Simulation summary

amorphous Ga-Sn-Zn oxide (Ga:Sn:Zn = 1:2:4); HSE (remark: a learned potential made the glass; not checked against measurements); Ga character of the highest occupied state: 1 %; Sn character of the highest occupied state: 1 %; Zn character of the highest occupied state: 16 %; O character of the highest occupied state: 83 %